Computed values

Sc7Ni3P3S5 in Pmm2 | r2SCAN | net magnetization 0.00 Bohr magnetons per atom